Task: estimate the SCAN result for GeTiO3 (space group P4mm) (at 12 GPa).
Answer: volume 11.1 Å³ per atom

Task: estimate the HSE06+D3 result for SiH3Cl (space group Cmc21).
Answer: volume 17.0 Å³ per atom

Q: What does MACE-MPA-0 (machine-learned potential) give for trigonal ordered Cd0.125Zn0.875S (space group P3m1)?
A: The volume is 20.9 Å³ per atom.

Q: What does SevenNet-0 (machine-learned potential) give for Co8Fe4AlSi3 (space group Pm-3m)?
A: The volume is 11.3 Å³ per atom.

Task: estimate the r2SCAN meta-GGA result for tetragonal Hf2PtV (space group P4/mmm).
Answer: volume 17.7 Å³ per atom

Task: estimate the r2SCAN meta-GGA result for tetragonal AsB2P (space group I-42d).
Answer: volume 12.6 Å³ per atom

Task: estimate the DFT (PBEsol) result for rhombohedral Cd3PbS3Te (space group R3m).
Answer: volume 28.6 Å³ per atom

Q: What does r2SCAN meta-GGA give for tetragonal Cr3NPt (space group P-4m2)?
A: The volume is 12.4 Å³ per atom.